Relaxed structures from a DFT study of an SnS-type monolayer of Ge2STe (Ge and S above, Ge and Te below)

They can include metastable forms, forms that only their symmetry keeps from distorting, and reference structures, such as a clean host or a free molecule. Many lattices were held, and may come from another functional.

A free-standing sheet (2 Ge, 1 S and 1 Te atoms), loosely relaxed in r2SCAN+rVV10 with the lattice free:
4
Lattice="4.4884 0 0 0 3.919 0 0 0 17" pbc="T T F"
Te 4.463 0 7.147
Ge 2.535 1.959 7.355
S 2.179 1.959 9.686
Ge 0.616 0 9.812

A free-standing sheet (2 Ge, 1 S and 1 Te atoms), relaxed in r2SCAN+rVV10 with the lattice free:
4
Lattice="4.5557 0 0 0 3.8925 0 0 0 17" pbc="T T F"
Te 4.512 0 7.187
Ge 2.589 1.946 7.358
S 2.2 1.946 9.689
Ge 0.638 0 9.847

A free-standing sheet (2 Ge, 1 S and 1 Te atoms), relaxed in r2SCAN+rVV10:
4
Lattice="4.5557 0 0 0 3.8925 0 0 0 17" pbc="T T F"
Te 0.207 0 7.077
Ge 2.485 1.946 7.455
Ge 0.207 0 9.729
S 2.485 1.946 9.753

A free-standing sheet (2 Ge, 1 S and 1 Te atoms), relaxed in r2SCAN+rVV10:
4
Lattice="4.5557 0 0 0 3.8925 0 0 0 17" pbc="T T F"
Te 4.513 0 7.17
Ge 2.588 1.946 7.341
S 2.2 1.946 9.672
Ge 0.639 0 9.83

A free-standing sheet (2 Ge, 1 S and 1 Te atoms), relaxed in r2SCAN+rVV10:
4
Lattice="4.5557 0 0 0 3.8925 0 0 0 17" pbc="T T F"
Te 1.339 0 6.747
Ge 2.719 1.946 8.126
Ge 0.012 0 9.124
S 1.314 1.946 10.003

A free-standing sheet (2 Ge, 1 S and 1 Te atoms), relaxed in r2SCAN+rVV10 with the lattice free:
4
Lattice="4.0724 0 0 0 4.0724 0 0 0 17" pbc="T T F"
Te 0.185 0 7.047
Ge 2.221 2.036 7.453
Ge 0.185 0 9.737
S 2.221 2.036 9.777

A free-standing sheet (2 Ge, 1 S and 1 Te atoms), relaxed in r2SCAN+rVV10 with the lattice free:
4
Lattice="4.1414 0.021 0 0.021 4.1414 0 0 0 17" pbc="T T F"
Te 0.107 4.04 7.096
Ge 2.288 2.101 7.401
S 2.122 1.935 9.738
Ge 0.419 0.232 9.779

A free-standing sheet (2 Ge, 1 S and 1 Te atoms), relaxed in r2SCAN+rVV10:
4
Lattice="4.5557 0 0 0 3.8925 0 0 0 17" pbc="T T F"
Te 0.207 3.779 7.103
Ge 2.485 1.92 7.43
S 2.485 1.74 9.73
Ge 0.207 0.345 9.751

A free-standing sheet (2 Ge, 1 S and 1 Te atoms), relaxed in r2SCAN+rVV10 while held at one point of the path of reversal:
4
Lattice="4.5557 0 0 0 3.8925 0 0 0 17" pbc="T T F"
Te 1.258 0 6.87
Ge 2.729 1.948 8.26
Ge 0.125 3.892 9.283
S 1.272 1.946 10.171

A free-standing sheet (2 Ge, 1 S and 1 Te atoms), relaxed in r2SCAN+rVV10:
4
Lattice="4.5557 0 0 0 3.8925 0 0 0 17" pbc="T T F"
Te 0.459 0 7.171
Ge 2.384 1.946 7.341
S 2.768 1.946 9.672
Ge 4.329 0 9.83

A free-standing sheet (2 Ge, 1 S and 1 Te atoms), relaxed in r2SCAN with the lattice free:
4
Lattice="4.74 0 0 0 3.8613 0 0 0 17" pbc="T T F"
Te 4.656 0 7.211
Ge 2.73 1.931 7.309
S 2.257 1.931 9.634
Ge 0.699 0 9.847

A free-standing sheet (2 Ge, 1 S and 1 Te atoms), relaxed in r2SCAN:
4
Lattice="4.74 0 0 0 3.8613 0 0 0 17" pbc="T T F"
Te 0.215 0 7.049
Ge 2.585 1.931 7.433
Ge 0.215 0 9.688
S 2.585 1.931 9.714

A free-standing sheet (2 Ge, 1 S and 1 Te atoms), relaxed in r2SCAN:
4
Lattice="4.74 0 0 0 3.8613 0 0 0 17" pbc="T T F"
Te 4.656 0 7.168
Ge 2.73 1.931 7.269
S 2.258 1.931 9.595
Ge 0.698 3.861 9.803

A free-standing sheet (2 Ge, 1 S and 1 Te atoms), relaxed in r2SCAN:
4
Lattice="4.74 0 0 0 3.8613 0 0 0 17" pbc="T T F"
Te 0.229 0 7.105
Ge 2.232 1.931 7.29
S 2.357 1.931 9.674
Ge 0.783 0 9.816

A free-standing sheet (2 Ge, 1 S and 1 Te atoms), relaxed in r2SCAN:
4
Lattice="4.74 0 0 0 3.8613 0 0 0 17" pbc="T T F"
Te 1.409 0 6.756
Ge 2.8 1.931 8.137
Ge 0.037 0 9.116
S 1.356 1.931 9.991

A free-standing sheet (2 Ge, 1 S and 1 Te atoms), relaxed in r2SCAN with the lattice free:
4
Lattice="4.092 0 0 0 4.092 0 0 0 17" pbc="T T F"
Te 0.186 0 7.018
Ge 2.232 2.046 7.419
Ge 0.186 0 9.705
S 2.232 2.046 9.743

A free-standing sheet (2 Ge, 1 S and 1 Te atoms), relaxed in r2SCAN with the lattice free:
4
Lattice="4.1698 0.0229 0 0.0229 4.1698 0 0 0 17" pbc="T T F"
Te 0.102 4.061 7.073
Ge 2.308 2.119 7.363
Ge 0.433 0.244 9.749
S 2.131 1.943 9.7

A free-standing sheet (2 Ge, 1 S and 1 Te atoms), relaxed in r2SCAN:
4
Lattice="4.74 0 0 0 3.8613 0 0 0 17" pbc="T T F"
Te 0.215 3.741 7.09
Ge 2.585 1.896 7.404
Ge 0.215 0.396 9.707
S 2.585 1.689 9.684

A free-standing sheet (2 Ge, 1 S and 1 Te atoms), relaxed in r2SCAN while held at one point of the path of reversal:
4
Lattice="4.74 0 0 0 3.8613 0 0 0 17" pbc="T T F"
Te 1.324 3.861 6.884
Ge 2.809 1.932 8.26
Ge 0.137 3.861 9.285
S 1.331 1.93 10.158

A free-standing sheet (2 Ge, 1 S and 1 Te atoms), relaxed in r2SCAN:
4
Lattice="4.74 0 0 0 3.8613 0 0 0 17" pbc="T T F"
Te 0.517 0 7.183
Ge 2.444 1.931 7.279
S 2.912 1.931 9.605
Ge 4.469 0 9.818

A free-standing sheet (2 Ge, 1 S and 1 Te atoms), relaxed in PBEsol with the lattice free:
4
Lattice="4.2451 0 0 0 3.9611 0 0 0 17" pbc="T T F"
Te 0.047 0 7.077
Ge 2.342 1.981 7.407
S 2.109 1.981 9.75
Ge 0.519 0 9.766

A free-standing sheet (2 Ge, 1 S and 1 Te atoms), relaxed in PBEsol:
4
Lattice="4.2451 0 0 0 3.9611 0 0 0 17" pbc="T T F"
Te 0.193 0 7.12
Ge 2.316 1.981 7.536
Ge 0.193 0 9.796
S 2.316 1.981 9.861

A free-standing sheet (2 Ge, 1 S and 1 Te atoms), relaxed in PBEsol:
4
Lattice="4.2451 0 0 0 3.9611 0 0 0 17" pbc="T T F"
Te 0.047 0 7.156
Ge 2.342 1.981 7.485
Ge 0.519 0 9.844
S 2.109 1.981 9.828

A free-standing sheet (2 Ge, 1 S and 1 Te atoms), relaxed in PBEsol:
4
Lattice="4.2451 0 0 0 3.9611 0 0 0 17" pbc="T T F"
Te 1.209 0 6.726
Ge 2.575 1.981 8.086
Ge 4.235 0 9.161
S 1.243 1.981 10.027

A free-standing sheet (2 Ge, 1 S and 1 Te atoms), relaxed in PBEsol with the lattice free:
4
Lattice="4.0304 0 0 0 4.0304 0 0 0 17" pbc="T T F"
Te 0.183 0 7.1
Ge 2.198 2.015 7.542
Ge 0.183 0 9.798
S 2.198 2.015 9.873

A free-standing sheet (2 Ge, 1 S and 1 Te atoms), relaxed in PBEsol with the lattice free:
4
Lattice="4.0796 0.0218 0 0.0218 4.0796 0 0 0 17" pbc="T T F"
Te 0.13 4.003 7.134
Ge 2.241 2.056 7.505
Ge 0.38 0.195 9.826
S 2.115 1.93 9.849

A free-standing sheet (2 Ge, 1 S and 1 Te atoms), relaxed in PBEsol:
4
Lattice="4.2451 0 0 0 3.9611 0 0 0 17" pbc="T T F"
Te 0.193 3.863 7.133
Ge 2.316 1.966 7.516
Ge 0.193 0.278 9.819
S 2.316 1.815 9.845

A free-standing sheet (2 Ge, 1 S and 1 Te atoms), relaxed in PBEsol while held at one point of the path of reversal:
4
Lattice="4.2451 0 0 0 3.9611 0 0 0 17" pbc="T T F"
Te 0.165 0 7.125
Ge 2.363 1.981 7.525
Ge 0.31 0 9.807
S 2.179 1.981 9.856

A free-standing sheet (2 Ge, 1 S and 1 Te atoms), relaxed in PBEsol while held at one point of the path of reversal:
4
Lattice="4.2451 0 0 0 3.9611 0 0 0 17" pbc="T T F"
Te 0.149 0.074 7.157
Ge 2.348 1.988 7.533
Ge 0.319 3.757 9.839
S 2.202 2.103 9.869

A free-standing sheet (2 Ge, 1 S and 1 Te atoms), relaxed in PBEsol:
4
Lattice="4.2451 0 0 0 3.9611 0 0 0 17" pbc="T T F"
Te 0.339 0 7.156
Ge 2.289 1.981 7.485
Ge 4.112 0 9.844
S 2.522 1.981 9.828

A free-standing sheet (2 Ge, 1 S and 1 Te atoms), relaxed in LDA with the lattice free:
4
Lattice="4.1894 0 0 0 3.9318 0 0 0 17" pbc="T T F"
Te 0.052 0 7.08
Ge 2.311 1.966 7.413
S 2.087 1.966 9.745
Ge 0.501 0 9.762

A free-standing sheet (2 Ge, 1 S and 1 Te atoms), relaxed in LDA:
4
Lattice="4.1894 0 0 0 3.9318 0 0 0 17" pbc="T T F"
Te 0.19 0 7.127
Ge 2.285 1.966 7.538
Ge 0.19 0 9.797
S 2.285 1.966 9.854

A free-standing sheet (2 Ge, 1 S and 1 Te atoms), relaxed in LDA:
4
Lattice="4.1894 0 0 0 3.9318 0 0 0 17" pbc="T T F"
Te 0.052 0 7.159
Ge 2.311 1.966 7.493
Ge 0.5 0 9.84
S 2.087 1.966 9.824

A free-standing sheet (2 Ge, 1 S and 1 Te atoms), relaxed in LDA:
4
Lattice="4.1894 0 0 0 3.9318 0 0 0 17" pbc="T T F"
Te 1.184 0 6.738
Ge 2.554 1.966 8.079
Ge 4.169 0 9.168
S 1.234 1.966 10.016

A free-standing sheet (2 Ge, 1 S and 1 Te atoms), relaxed in LDA with the lattice free:
4
Lattice="3.9961 0 0 0 3.9961 0 0 0 17" pbc="T T F"
Te 0.182 0 7.109
Ge 2.18 1.998 7.544
Ge 0.182 0 9.798
S 2.18 1.998 9.865

A free-standing sheet (2 Ge, 1 S and 1 Te atoms), relaxed in LDA with the lattice free:
4
Lattice="4.0401 0.0199 0 0.0199 4.0401 0 0 0 17" pbc="T T F"
Te 0.129 3.967 7.14
Ge 2.22 2.037 7.51
Ge 0.368 0.186 9.824
S 2.097 1.914 9.842

A free-standing sheet (2 Ge, 1 S and 1 Te atoms), relaxed in LDA:
4
Lattice="4.1894 0 0 0 3.9318 0 0 0 17" pbc="T T F"
Te 0.19 3.836 7.139
Ge 2.285 1.956 7.52
Ge 0.19 0.264 9.817
S 2.285 1.808 9.839

A free-standing sheet (2 Ge, 1 S and 1 Te atoms), relaxed in LDA while held at one point of the path of reversal:
4
Lattice="4.1894 0 0 0 3.9318 0 0 0 17" pbc="T T F"
Te 0.16 0 7.133
Ge 2.333 1.966 7.528
Ge 0.308 0 9.807
S 2.15 1.966 9.849

A free-standing sheet (2 Ge, 1 S and 1 Te atoms), relaxed in LDA while held at one point of the path of reversal:
4
Lattice="4.1894 0 0 0 3.9318 0 0 0 17" pbc="T T F"
Te 0.145 0.069 7.159
Ge 2.318 1.97 7.533
Ge 0.316 3.747 9.834
S 2.172 2.078 9.859

A free-standing sheet (2 Ge, 1 S and 1 Te atoms), relaxed in LDA:
4
Lattice="4.1894 0 0 0 3.9318 0 0 0 17" pbc="T T F"
Te 0.329 0 7.159
Ge 2.259 1.966 7.492
Ge 4.07 0 9.841
S 2.483 1.966 9.824

A free-standing sheet (8 Ge, 4 S and 4 Te atoms), loosely relaxed in r2SCAN+rVV10:
16
Lattice="9.1113 0 0 0 7.785 0 0 0 17" pbc="T T F"
Te 0.587 0.002 7.037
Te 5.147 0.088 7.028
Te 5.143 3.895 7.032
Te 0.591 3.98 7.031
Ge 7.153 1.992 7.292
Ge 2.598 5.885 7.291
Ge 2.419 1.991 7.582
Ge 6.975 5.883 7.577
S 7.597 1.994 9.63
S 3.043 5.886 9.628
Ge 0.247 0.29 9.769
Ge 0.248 3.696 9.763
Ge 4.804 4.182 9.763
Ge 4.805 7.589 9.76
S 1.984 1.994 9.961
S 6.541 5.886 9.957

A free-standing sheet (8 Ge, 4 S and 4 Te atoms), loosely relaxed in r2SCAN+rVV10:
16
Lattice="9.1113 0 0 0 7.785 0 0 0 17" pbc="T T F"
Te 0.331 3.836 7.111
Te 4.507 3.836 7.113
Te 4.887 7.728 7.11
Te 9.063 7.729 7.114
Ge 6.97 1.813 7.313
Ge 2.417 1.967 7.313
Ge 2.415 5.705 7.313
Ge 6.972 5.86 7.313
S 2.422 1.68 9.649
S 6.975 2.1 9.649
S 6.977 5.573 9.649
S 2.42 5.993 9.649
Ge 5.246 3.837 9.777
Ge 8.706 3.836 9.775
Ge 0.691 7.73 9.778
Ge 4.152 7.728 9.774
